{"compound": "Ba2BiKO5", "space_group": "Immm, orthorhombic", "method": "GGA-PBEsol", "Debye temperature from elastic wave velocities [K]": 262.2}
{"compound": "MgPt4Sn2Sr", "space_group": "R-3m, rhombohedral", "method": "r²SCAN", "ρ_calc [g/cm^3]": 11.62, "average nearest-neighbor distance [Å]": 2.716, "lattice parameter a [Å]": 4.508, "lattice constant c [Å]": 27.53, "average Pt-site bond length (first coordination sphere) [Å]": 2.867}